Compound  Space group  Case  Theory  Remark  Electron effective mass [m0]
BaPbSr2Hf4O12  I4/mmm  -  DFT (r2SCAN)  -  0.80
Pb3ZrTi2O9  Pmm2  +2% biaxial strain in the (100) plane  DFT (PBEsol)  doubtful  1.16
ordered Ge0.5Si2.5N4  I-4  biaxial ε∥ = +3%, (110) plane  DFT (PBE)  -  0.50
ordered Hg0.5Zn0.5Ga2S4  C2  at 1.5 gigapascals  revPBE  -  0.22
K2ZnC2O6  R-3m  -  DFT (r2SCAN)  -  0.64
ordered In0.2Ga0.8As  I-4m2  -  revPBE+D3(BJ)  doubtful: the gap is so narrow that the bands may be inverted  0.02
LiYPCl  R3m  biaxial ε∥ = +2.25%, (0001) plane  DFT (LDA)  -  0.82
Mg2TiGeO6  R3  -  DFT (PBE)  -  1.36
ordered Ge0.5Si0.5O2  C2221  -  RPBE  -  0.62
ZnSiO3  Cm  -  DFT (r2SCAN)  -  0.35
Cs4KF5  C2/m  -  DFT (PBE)  -  0.45
Ba2InNbO6  P4/mmm  under biaxial strain of +1% in the (001) plane, other dimensions fixed  DFT (PBE)  doubtful  0.47
ordered Mg0.25Cd0.25Zn0.5S  P3m1  biaxial ε∥ = -0.75%, (0001) plane  DFT (r2SCAN)  -  0.21
Pb2NiWO6  Fm-3m  -  DFT (PBEsol)  doubtful  0.69
ZrSiC2  P3m1  -  DFT (r2SCAN)  doubtful  0.76
Li2BiAsO6  R3  -  DFT (PBEsol)  -  0.47